First-principles data

formula  case  theory  remark  lower-bound log₁₀ uptake-rate ratio, TiN(100)/SiO$_2$, at 400 °C  lower-bound log₁₀ uptake-rate ratio, TiN(100)/SiO$_2$, at 550 °C  upper limit of lg(R_TiN(100)/R_SiO$_2$) at T = 400 °C  upper limit of lg(R_TiN(100)/R_SiO$_2$) at T = 550 °C
bare TiN(100) vs. a-SiO$_2$, σ(OH) = 4.1 nm⁻²  initial uptake of MoOCl4 after the inhibitor acetylacetone (enol) (100 Pa; a layer with a one-molecule gap in each cell wherever it stays), precursor partial pressure 10 Pa  transition-state theory on rev-vdW-DF2//r2SCAN+rVV10 (no better than guessing on published processes)  this method missed its lab check on sticking probabilities; first steps on ideal surfaces, not a film's selectivity; one patch of a glass that a learned potential made; the limits are for a further step that takes 1 s or no time; the slab has a lower form; this approach missed its lab check on selectivity; uptake on TiN(100) may be too high  1.0  -1.6  2.9  3.2